With HSE06, we obtain for Zr on Ta's site in Ta3N5 (Cmcm) (on the 4c site with 6 N neighbours at a mean 2.08 Å, with the pure elements as reservoirs) (remark: a hybrid suits this metal reservoir poorly; not checked against measurements) an energy of defect formation with the Fermi level at the gap centre of -0.39 eV, a thermodynamically stable charge state at E_F = E_VBM + E_g/2 of -1 e, a defect formation energy ΔH_D,q (q = +3, E_F = E_V) of -2.37 eV and a defect formation energy ΔH_D,q (q = -1, E_F = E_V) of 0.74 eV.
Calculations on cyclo[CH2CH2CH2CH2CH2CH2CHCH]* + * → cyclo[CH2CH2CH2CHCH2CH2CHCH]* + H* on IrAl(110) (Al/Ir-terminated) with r²SCAN+rVV10//rev-vdW-DF2 (remark: the same calculation in rev-vdW-DF2 missed its lab check) yield an activation energy from the adsorbed reactant of 1.18 eV and a transition-state energy referenced to the vapour-phase reactant of -0.67 eV.
Calculations on the electron-impact fragmentation of HfClBr gas into the cation HfBr⁺ and the atomic anion Cl⁻ with PBE0-D3(BJ)//ωB97X-D3(BJ) (remark: not checked against measurements) yield a 0 K thermochemical threshold energy of 8.61 eV.
With HSE06, we obtain for H_i defect in amorphous In-Ga-Zn oxide, cation ratio In:Ga:Zn = 1:3:2 (averaged over sites) (remark: a learned potential made the glass; not checked against measurements; the RPA puts such levels lower in energy; some of its traps are shallow in r2SCAN, and may ionise in a larger cell) a (-1/+1) CTL below the CBM of -0.40 eV and a depth of the ε(+1/-1) transition level below the CBM, after any downhill hop at each charge of -0.42 eV.
Calculations on the 180° domain wall on (31-40) in wurtzite InN (an IDB* with a kink every 3½ cells, whose step moves those kinks, at -4% biaxial strain across the polar axis) with HSE06 on r²SCAN+rVV10 geometries (remark: not checked against measurements; small changes of the gap are unreliable) yield a computed bandgap (of a single domain, on the supercell's k-mesh) of 0.66 eV, a computed bandgap (with the walls, on the supercell's k-mesh) of 0.73 eV, a ΔE_v (relative to single domain) of 0.00 eV and a conduction band offset relative to a single domain of 0.07 eV.
Calculations on Cl on the O site (Cl(O)) in ferroelectric orthorhombic zirconia (Wyckoff position 4a, coordinated by 3 Zr and 1 O at 2.23 Å on average, most favourable growth limit, μ_Cl − μ_Cl(element) = -2.72 eV and μ_O − μ_O(element) = -5.37 eV) with r²SCAN with HSE06 band edges (remark: not converged with the cell's size; not checked against measurements) yield a defect formation energy ΔH_D,q (q = +1, E_F = E_V) of -1.89 eV, a defect formation energy ΔH_D,q (q = -1, E_F = E_V) of 7.90 eV and an energy of defect formation with the Fermi level at the gap centre of 0.86 eV.
With LAK on r²SCAN geometries, we obtain for Si3Ge (P-4m2) with Sb on 3.12% of the Ge sites (3.8×10²⁰ cm⁻³) (ordered alloy, periodic array of neutral dopants, at the undoped r2SCAN lattice, no spin-orbit coupling) (remark: the same calculation in HSE06 missed its lab check; the sampled k-points may miss some valleys) a m*_e,opt of the undoped host at matched carrier density with jellium compensation of 0.440 mₑ and an intraband plasma frequency of the pure host at equal electron doping with a homogeneous neutralizing background of 1.09 eV.
Calculations on the aqueous cleavage of the Si-O bond of Si(C2H5)(OH)2-OSiH3 (a cluster model of a low-k film or a silane's monolayer) by water (neat H₂O, associative path, 3 added explicit H₂O) with ωB97M-V/SMD//B3LYP-D4 (remark: this method missed its lab check) yield a reactant-complex free energy at 25 °C, referenced to the free reactants of 13.9 kJ mol⁻¹, a Gibbs free energy change for forming the intermediate adduct from the separated reactants at 25 °C of 110.9 kJ mol⁻¹ and a product-complex free energy at 25 °C, referenced to the free reactants of 29.8 kJ mol⁻¹.
With PBEsol, we obtain for Ba-substituted perovskite SrTiO3 (1 Ba on Sr sites per 4 formula units) ((001)-oriented Pm film, misfit strain u_m = +2%) (remark: not checked against measurements; functionals give different space groups; for one orientation of the dopants) a computed bandgap of 2.19 eV.
With r²SCAN-D4//ωB97X-D3(BJ), we obtain for the reactant complex of the gas-phase ligand exchange Sc(MeCp)3 + AlH3 → ScH(MeCp)2 + AlH2(MeCp) (singlet spin state) (remark: not checked against measurements) a ΔH(298 K) relative to separated reactants of -84.1 kJ mol⁻¹.
With ωB97M-V/SMD//B3LYP-D4, we obtain for the intermediate in the aqueous cleavage of the Si-O bond of Si(OH)-O at a corner of the cage Si4O6, whose other corners bear H (a cluster model of SiO2) by OH⁻ (3 further explicit waters, etchant at 1 mol/L, associative path; at this point: adduct) a Si-O WBO (bond to leaving group) of 0.59, an IAO atomic charge at the Si centre of 1.84 e and an IAO charge q(O) of the leaving atom of -1.01 e.
Calculations on the C/Pd(111) penetration TS (C coverage 1.7 atoms/nm², between the most stable subsurface sites at depths of up to 2.15 Å and 2.15–4.3 Å) with rev-vdW-DF2 yield a lower of the two C vibrational frequencies perpendicular to the path (host atoms fixed) of 767 1/cm and a larger of the two carbon normal-mode frequencies transverse to the reaction path with the host immobilized of 771 1/cm.
Calculations on H-decorated O vacancy near the interface of amorphous HfO2 on amorphous SiO2 (within non-crystalline HfO2, 0.3 Å from interface no. 1) with r²SCAN (remark: one site in one model; a lower structure may be missing; not checked against measurements) yield an E_bind of H (isolated-atom reference, positive = stable against loss of the atom), E_F at mid-gap of amorphous HfO2 of 3.19 eV.
Calculations on N on O's site next to Si on Ga's site in InGaZnO4 (P2/m) (Ga and Zn ordered in rows, charge +1, spin 1/2, on the O site with 2 Ga and 2 Zn at a mean 2.03 Å, about C1 symmetry, nucleus: O with 1 Si at 1.69 Å and 3 In at 2.27 to 2.32 Å, 2.6 Å from the atom with the most spin) with r²SCAN on HSE06 geometries yield a C_Q(¹⁷O) of -2.21 MHz and a spin density integrated over the atom's Voronoi cell of 0.042 electrons.
Calculations on an O atom (bonded to 4 In; 2.65 Å from the defect) at interstitial H (charge -1; as H on metal; nearest metals In at 1.9 Å, In at 2.2 Å, In at 2.6 Å, In at 3.2 Å and In at 3.3 Å) in amorphous phase of In-Ga-Zn-O with 10:1:1 cation stoichiometry with r²SCAN (remark: such values missed their lab check; a learned potential made the glass; usually not the lowest form at this charge) yield a nuclear quadrupole coupling constant C_Q of ¹⁷O of 1.19 MHz and an EFG tensor asymmetry of 0.73.
With HSE06 + Boltzmann transport with a constant relaxation time, we obtain for iridium ditelluride (C2/m) (relaxed using the r2SCAN functional, b the shortest axis and a the longest) (remark: the same calculation in r2SCAN missed its lab check on Hall coefficients for a constant mean free path; so anisotropic that a polycrystal's value can lie far from the mean) a directionally averaged low-field Hall coefficient R_0 at T = 295 K of 1.31 ×10⁻¹⁰ m³/C.
Calculations on the gas-phase reaction Ge(OEt)4 + NH3 → Ge(NH2)(OEt)3 + EtOH with PBE0-D3(BJ) (remark: not checked against measurements) yield a ΔH(298 K) of reaction of 23.7 kJ mol⁻¹ and an entropy change of the reaction at 298 K and 1 bar of 36 J/(mol K).
Calculations on the reaction [C4H9S]* + Ru(tmm)(CO)3 → [C4H9S]Ru(tmm)(CO)2* + CO (Ru(tmm)(CO)3 = tricarbonyl(trimethylenemethane)ruthenium) at a full inhibitor layer of butanethiol (bound by BuSH + OH* → C4H9S* + H2O; 3.1 per nm²), less one molecule per cell, on OH-terminated amorphous Ta2O5 (4.7 OH nm⁻²) (A = 1.27 nm², P = 10 Pa) with transition-state theory on optB88-vdW//r²SCAN+rVV10 (remark: not checked against measurements; an unconfirmed saddle; one patch of a glass that a learned potential made; the slab has a lower form; with estimated vibrations) yield a log10 of net reaction events per site per second at 150 °C, disregarding competing reactions of -10.9, a log10 of net reaction events per site per second at 250 °C, disregarding competing reactions of -8.7 and a log10 of net reaction events per site per second at 350 °C, disregarding competing reactions of -7.5.
Calculations on Ti on the C site (Ti(C)) in 4H-silicon carbide (P63mc) (4H, C(h) site, q = +2, Ti off-site in an interstitial-vacancy-like geometry, no phonon-carrier scattering, isotropic average) with r²SCAN + T-matrix and Boltzmann transport (remark: this method missed its lab check on dopants that give free carriers; the defect's scattering is probably a little low; rough, as it's largely extrapolated to long waves) yield a lattice thermal conductivity at room temperature for a defect concentration of 1 × 10²¹ cm⁻³ of 63.8 W m-1 K-1.
Calculations on thermal ALD of Mo on Mo(321) from MoH2Cp2, then H2O (doses: 10 Pa for 2 s then 100 Pa for 10 s, with 5 s purges) with a mean-field microkinetic model on RPBE//rev-vdW-DF2 (worse than guessing on published processes) (remark: this model missed its lab check; every site acts as a step edge in the model; the precursor already loosens a ligand as it lands; the model has no sink for the precursor's carbon, so any that stays limits growth; saturation is unsure, as dense layers rebuild the surface; no growth of Mo, with solid Mo2C favoured; that may be false, as this functional puts deposition too far uphill) yield a net Mo atom uptake per ALD cycle at 100 °C of 0.00 atoms/nm² and a net Mo atom uptake per ALD cycle at 300 °C of 0.091 atoms/nm².
With rev-vdW-DF2, we obtain for CH3CHCHC/Ru(10-11) a minimum adsorbate–surface C–Ru distance of 2.05 Å, a d_max(C-C) within the adsorbate of 1.50 Å and a d_max(C-H) within the adsorbate of 1.10 Å.
With r²SCAN+rVV10, we obtain for HfCp(NMe2)3 adsorbed on diamond(100)-(2×1), with one H on each dimer atom (coverage 0.99 per nm², intact) a Q_Bader(adsorbate), net of -0.01 e and an adsorption-induced change in vacuum level, ΔE_vac of -0.05 eV.
With HSE06 on r²SCAN+rVV10 geometries, we obtain for the nonpolar Pbcn phase of HfO2 with 6.25% of the cations replaced by La, 6.25% by Al and 3.12% of the O atoms removed for charge neutrality (relaxed lattice parameters and positions (zero stress), one Hf28La2Al2O62 SQS, no configurational averaging) (remark: not checked against measurements; the polar phase is strongly distorted) an energy referenced to the polar Pca21 structure of -0.8 meV per formula unit.
With r²SCAN, we obtain for an O atom (bonded to 2 In and 1 Ga; to 3 In and 1 Ga without the defect; 3.77 Å from the defect) at interstitial H (charge -1; as a hydroxyl; nearest metals Ga at 2.4 Å, In at 2.4 Å, Zn at 2.5 Å, Zn at 2.7 Å and In at 3.1 Å) in amorphous In-Ga-Zn oxide (In:Ga:Zn = 2:2:1) (remark: not checked against measurements; a learned potential made the glass; metals trap two of the electrons, and in HSE06 such forms are almost never as stable as charge +1; includes a lasting rearrangement of the glass; without the cell's charged background, about 0.2 eV higher per unit of positive charge; with the core hole its sign may differ) an initial-state ΔBE(O 1s) vs. the O mean in the defect-free film of -0.15 eV and an initial-state ΔBE(O 1s) vs. the same atom without the defect of -0.43 eV.
With PBE0-D3(BJ), we obtain for the gas-phase reaction AlI3 + HF → AlFI2 + HI (remark: not checked against measurements; the saddle lies below the separated products; the reactants first form a complex; the barrier from the reactants' complex may be much higher) a one-step activation enthalpy at 298 K relative to the separated reactants of -31.4 kJ mol⁻¹ and a ΔS^‡ of the elementary step at 298 K and 1 bar, vs. separated reactants of -134 J/(mol K).
With PBE0-D3(BJ)//ωB97X-D3(BJ), we obtain for Cl⁻ production by DEA to gas-phase MoO2FCl with MoO2F as the neutral fragment (remark: not checked against measurements) a 0 K thermochemical threshold energy of 0.73 eV.
With optB88-vdW//r²SCAN+rVV10, we obtain for the reaction O-H* + AlMe2(OiPr) → O-AlMe(OiPr)* + CH4 (AlMe2(OiPr) = isopropoxodimethylaluminium) at a full inhibitor layer of acetic acid (bound by AcOH + OH* → C2H3O2* + H2O; 5.4 per nm²), less one molecule per cell, on OH-terminated amorphous Al2O3 (7.2 OH nm⁻²) (cell footprint 1.11 nm²) (remark: not checked against measurements; one patch of a glass that a learned potential made; the reference layer relaxed to a lower form; the slab has a lower form) an apparent activation energy relative to the separated reactants of -0.19 eV, an activation barrier from the adsorbed state of 1.50 eV, an increase in TS energy caused by the inhibitor, relative to the uninhibited surface, each at its best site of 1.63 eV, a final-state energy with products adsorbed, relative to reactants at infinite separation of -0.91 eV and a ΔE, separated reactants → separated products of -1.15 eV.
With harmonic transition-state theory on RPBE//rev-vdW-DF2, we obtain for the reaction Cu(P(CH3)3)(acac)* + O* → Cu(CH3C(O)CHC(CH2)O)(P(CH3)3)* + OH* on Cu(111) (acac: acetylacetonate) a base-10 logarithm of the per-site forward rate constant in s⁻¹ at 200 °C and unit coverages of 6.5, a base-10 logarithm of the per-site forward rate constant in s⁻¹ at 300 °C and unit coverages of 7.4, a base-10 logarithm of the per-site forward rate constant in s⁻¹ at 400 °C and unit coverages of 8.1 and a log10 of the site-normalized backward rate constant in s⁻¹ at unit coverages, 300 °C of 8.7.
Calculations on adsorbed cyclo-CCH(O)CH2CH2CCHCHCH on the (111) surface of rhodium with rev-vdW-DF2 (remark: this method missed its lab check) yield a formation energy relative to H2O(g), CH4(g) and H2(g) of 7.09 eV.
With ωB97X-D3(BJ), we obtain for the TS of the ligand exchange SnCl4(g) + BH3(g) → SnHCl3(g) + BH2Cl(g) (singlet pathway) an abs(ν_imag) of 76 1/cm, a length of the additional Sn-B bond between the two reactants of 2.54 Å, a MBO(Sn–B) for the additional bond between reactants 1 and 2 of 0.22 and a net Hirshfeld charge on the first reactant moiety of 0.15 e.
Calculations on gaseous SnH2(NH3) (name: amminedihydridotin) with ωB97X-D3(BJ) yield a ZPE of 1.368 eV, a lowest harmonic wavenumber ν̃_min of 92 1/cm and an ω_max (harmonic) of 3639 1/cm.
With r²SCAN, we obtain for the asymmetric 35.4° grain boundary (1 -4 1)/(-11 -4 5) (Σ27) in fcc Ag an excess volume per unit area of 0.32 Å and a smallest distance between two Ag atoms of 2.67 Å.